r²SCAN+rVV10 predicts that a (001)-oriented surface of monoclinic scandium selenide (ScSe$_2$) (space group C2/m) (10.4 Å film) has an electron affinity of 4.2 eV.
r²SCAN+SOC gives a (010)-oriented surface of monoclinic indium bismuth sulfide (InBiS$_2$) (space group C2/m) (5.6 Å film) an electron affinity of 4.6 eV.
r²SCAN predicts that a (11$\bar{2}$0)-oriented surface of hexagonal calcium zinc oxysulfide (CaZnOS) (space group P6$_3$mc) (5.6 Å film) has an electron affinity of 2.2 eV.
GGA-PBEsol predicts that a (100)-oriented surface of orthorhombic mercury zinc selenide (HgZnSe$_2$) (space group Pna2$_1$) (3.6 Å film) has an electron affinity of 4.1 eV.
GGA-PBEsol predicts that a (10$\bar{1}$0)-oriented surface of trigonal cadmium zinc selenide (Cd$_2$ZnSe$_3$) (space group P31m) (18.8 Å film) has an electron affinity of 4.5 eV.
HSE12 predicts that the (11-20) surface of RbCaCO3F (space group P-6m2) (10.2 Å film) has an electron affinity of 1.1 eV.
GGA-PBEsol gives a nanosheet of calcium manganese iodide (Ca$_2$MnI$_6$) an electron affinity of 4.0 eV.
HISS predicts that a nanosheet of trigonal TiP$_2$O$_6$F$_2$ (space group P$\bar{3}$m1) (2 layers) has an electron affinity of 4.9 eV.